[r2SCAN molecular dynamics] fluorinated m-HfO₂(001), 7.6 F nm⁻² in bridging sites, recoil ejection of HfF from the surface, 14.26 eV recoil along the outward surface normal applied to HfF as a unit, bridging ligands included, 4 Hf-O, 1 Hf-F and 1 F-Hf surface bonds, Hf 1.13 Å beneath the topmost atom, 1.06 nm² supercell, T = 0 K, single MD trajectory, fragment taken as the kicked atoms with any ligands carried along, less any that detached (remark: may be off, as the trajectory didn't conserve energy well): force pulling the departing fragment back (at 184.87 fs) = 2.12 eV/Å, force pulling the departing fragment back (at 247.78 fs) = -0.35 eV/Å